Simulation summary

reaction MoHCp2* → MoCp2* + H* on Mo(110) | harmonic transition-state theory on RPBE//rev-vdW-DF2 | log10 of the forward rate constant in s⁻¹ (200 °C): 11.9 | log10 of the forward rate constant in s⁻¹ (300 °C): 12.1 | log10 of the forward rate constant in s⁻¹ (400 °C): 12.2 | log10 of the backward rate constant in s⁻¹ (300 °C, per site at unit coverages): 11.0
surface reaction CCHCHCCHC(ads) → CHCCHCHC(ads) + C(ads) on nitrogen-covered Rh(111) (4.0 N atoms/nm²), supercell area of 1.01 nm² | harmonic transition-state theory on optB88-vdW//rev-vdW-DF2 (remark: the same calculation in rev-vdW-DF2 missed its lab check on clean surfaces' barriers; the layer rearranges into a higher form than its reference, and a lower one may exist) | log10 of the forward rate constant in s⁻¹ (200 °C): -0.7 | log10 of the forward rate constant in s⁻¹ (300 °C): 1.9 | log10 of the forward rate constant in s⁻¹ (400 °C): 3.6 | log10 of the backward rate constant in s⁻¹ (300 °C, per site at unit coverages): 2.6
CH₃OH* + Cl* -> CH₃O* + HCl* on Ru (0001) | harmonic transition-state theory on RPBE//rev-vdW-DF2 (remark: only an estimate, as no saddle converged) | log10 of the forward rate constant in s⁻¹ (200 °C, per site at unit coverages): -1.6 | log10 of the forward rate constant in s⁻¹ (300 °C, per site at unit coverages): 1.1 | log10 of the forward rate constant in s⁻¹ (400 °C, per site at unit coverages): 3.0 | log10 of the backward rate constant in s⁻¹ (300 °C, per site at unit coverages): 11.0
reaction cod* + O* → cyclo[CH2CH2CHCHCH2CHCHCH]* + OH* on Cu(111), cod: 1,5-cyclooctadiene | harmonic transition-state theory on optB88-vdW//rev-vdW-DF2 (remark: the same calculation in rev-vdW-DF2 missed its lab check on barriers) | log10 of the forward rate constant in s⁻¹ (200 °C, per site at unit coverages): 6.8 | log10 of the forward rate constant in s⁻¹ (300 °C, per site at unit coverages): 7.7 | log10 of the forward rate constant in s⁻¹ (400 °C, per site at unit coverages): 8.4 | log10 of the backward rate constant in s⁻¹ (300 °C, per site at unit coverages): 7.5
CH₃CO(ads) → CH₃C(ads) + O(ads) on RhAl(110) with mixed Al/Rh termination | harmonic transition-state theory on rev-vdW-DF2 (remark: this method missed its lab check on barriers) | log10 of the forward rate constant in s⁻¹ (200 °C): 0.7 | log10 of the forward rate constant in s⁻¹ (300 °C): 2.7 | log10 of the forward rate constant in s⁻¹ (400 °C): 4.1 | log10 of the backward rate constant in s⁻¹ (300 °C, per site at unit coverages): 2.6
reaction HMe-amd* → Me-amd* + H* on Al/Ni-terminated NiAl(110), HMe-amd: N,N'-dimethylacetamidine, Me-amd: N,N'-dimethylacetamidinate | harmonic transition-state theory on RPBE//rev-vdW-DF2 (remark: the reactant is unbound in this method, so this means little) | log10 of the forward rate constant in s⁻¹ (200 °C): 13.0 | log10 of the forward rate constant in s⁻¹ (300 °C): 13.1 | log10 of the forward rate constant in s⁻¹ (400 °C): 13.1
HBr_ads → Br_ads + H_ads on tetragonal-phase MoSi₂(112), Si-terminated | harmonic transition-state theory on optB88-vdW//rev-vdW-DF2 (remark: the same calculation in rev-vdW-DF2 missed its lab check on barriers) | log10 of the forward rate constant in s⁻¹ (200 °C): 12.1 | log10 of the forward rate constant in s⁻¹ (300 °C): 12.1 | log10 of the forward rate constant in s⁻¹ (400 °C): 12.1 | log10 of the backward rate constant in s⁻¹ (300 °C, per site at unit coverages): -2.8 | log10 of the reaction probability per collision from the gas (300 °C): -0.1
surface step SiI₂(ads) → SiI(ads) + I(ads) on CsCl-structured RuSi(110) with mixed Ru/Si termination | harmonic transition-state theory on optB88-vdW//rev-vdW-DF2 (remark: the same calculation in rev-vdW-DF2 missed its lab check on barriers) | log10 of the forward rate constant in s⁻¹ (200 °C): 11.2 | log10 of the forward rate constant in s⁻¹ (300 °C): 11.4 | log10 of the forward rate constant in s⁻¹ (400 °C): 11.4 | log10 of the backward rate constant in s⁻¹ (300 °C, per site at unit coverages): 9.0 | log10 of the reaction probability per collision from the gas (300 °C): 0.0
elementary step Al(CH₃)₂Cl* + TiF₄* → Al(CH₃)₂ClF* + TiF₃* on the Al-terminated (110) surface of γ-TiAl | harmonic transition-state theory on r2SCAN+rVV10//rev-vdW-DF2 (remark: the same calculation in rev-vdW-DF2 missed its lab check on barriers; a much lower path may exist; the slab's lower magnetic state isn't used) | log10 of the forward rate constant in s⁻¹ (200 °C, per site at unit coverages): -5.9 | log10 of the forward rate constant in s⁻¹ (300 °C, per site at unit coverages): -2.3 | log10 of the forward rate constant in s⁻¹ (400 °C, per site at unit coverages): 0.2
decomposition step of surface-bound cyclic C(CH₂CH₃)CH₂CH₂CH₂CH₂ to cyclic C(CH₂CH₃)CH₂CH₂CH₂CH plus adsorbed H on Al/Ir-terminated IrAl(110) | harmonic transition-state theory on optB88-vdW//rev-vdW-DF2 (remark: the same calculation in rev-vdW-DF2 missed its lab check on barriers) | log10 of the forward rate constant in s⁻¹ (200 °C): 7.6 | log10 of the forward rate constant in s⁻¹ (300 °C): 8.6 | log10 of the forward rate constant in s⁻¹ (400 °C): 9.3 | log10 of the backward rate constant in s⁻¹ (300 °C, per site at unit coverages): 1.0
bond scission of adsorbed CHCHCCH that gives CHCCHC* and H* on iridium (211) | harmonic transition-state theory on rev-vdW-DF2 (remark: this method missed its lab check on barriers) | log10 of the forward rate constant in s⁻¹ (200 °C): 7.3 | log10 of the forward rate constant in s⁻¹ (300 °C): 8.4 | log10 of the forward rate constant in s⁻¹ (400 °C): 9.2 | log10 of the backward rate constant in s⁻¹ (300 °C, per site at unit coverages): 6.8
the reaction Ti(NH)Cl4* + H* → Ti(NH)Cl3* + HCl* on N/Ti-terminated TiN(100) | harmonic transition-state theory on optB88-vdW//rev-vdW-DF2 (remark: the same calculation in rev-vdW-DF2 missed its lab check on barriers; only an estimate, as no saddle converged; a reactant or product has no intact minimum) | log10 of the forward rate constant in s⁻¹ (200 °C, per site at unit coverages): -3.2 | log10 of the forward rate constant in s⁻¹ (300 °C, per site at unit coverages): -0.2 | log10 of the forward rate constant in s⁻¹ (400 °C, per site at unit coverages): 1.8